{"formula": "orthorhombic (Pca2_1) Hf0.5Zr0.5O2(001) ferroelectric capacitor with Ti-terminated TiN(111) electrodes at zero bias", "case": "8 cation planes thick, ordered alloy, rock-salt TiN strained to fit the film, abrupt single-domain model, polarization counted from cubic fluorite, with Zr in place of all the outermost cations at its top interface", "xc": "RPBE on r²SCAN+rVV10 geometries", "remark": "not checked against measurements; electrons in the film probably pin an interface's barrier; such voltages were far off in lab checks, mostly with the wrong sign", "Vbi at D = 0 (top electron barrier minus bottom) [V]": 0.07}
{"formula": "ferroelectric o-phase (Pca21) Hf0.5Zr0.5O2 (001) layer between two grounded Mo (110) contacts", "case": "8 cation planes thick, ordered alloy, bcc Mo strained to fit the film, single domain, polarization counted from cubic fluorite, with Si in place of all the outermost cations at its top interface", "xc": "PBEsol on r²SCAN+rVV10 geometries", "remark": "not checked against measurements; an interface reacted; such voltages were far off in lab checks, mostly with the wrong sign", "Vbi at D = 0 (top electron barrier minus bottom) [V]": -0.13}
{"formula": "ferroelectric o-phase (Pca21) Hf0.5Zr0.5O2 (001) layer between two grounded W (110) contacts", "case": "8-cation-plane ordered-alloy film, bcc W electrodes strained to the film's in-plane lattice, abrupt monodomain model, P referenced to cubic fluorite, top electrode's interfacial plane replaced by Ru", "xc": "TASK on r²SCAN+rVV10 geometries", "remark": "not checked against measurements; an electrode reconstructed; such voltages were far off in lab checks, mostly with the wrong sign", "Vbi at D = 0 (top electron barrier minus bottom) [V]": 0.36}
{"formula": "ferroelectric o-phase (Pca21) ZrO2 (111) layer between two grounded Ru (0001) contacts", "case": "6 cation planes thick, hcp Ru strained to fit the film, abrupt single-domain model, polarization counted from cubic fluorite, with 1/2 O removed and 1/2 F added for each outermost cation at its top interface", "xc": "TASK on r²SCAN+rVV10 geometries", "remark": "not checked against measurements; such voltages were far off in lab checks, mostly with the wrong sign", "Vbi at D = 0 (top electron barrier minus bottom) [V]": -0.15}